Simulation summary

An O atom (neighbours Ga at 1.83 Å (which has 4 O), Ga at 1.96 Å (5 O), In at 2.10 Å (6 O)) in low-density a-InGaZnO4 model with ρ = 4.75 g·cm⁻³ (quenched sample no. 6, free of defects, convolved with a 1 eV broadening function, energies calibrated on the observed peak of ZnO) was studied in LAK with a full core hole on r2SCAN geometries (remark: such values missed their lab check; a learned potential made the glass), where its onset of the O K-edge absorption (where the cross-section reaches 0.25 Mb) equals 532.13 eV, its centroid of the O K-edge absorption (over 528 to 548 eV) equals 538.62 eV, its peak energy of the O K-edge absorption (1st of 3 peaks) equals 535.2 eV, its peak energy of the O K-edge absorption (2nd of 3 peaks) equals 539.0 eV and its peak energy of the O K-edge absorption (3rd of 3 peaks) equals 542.1 eV.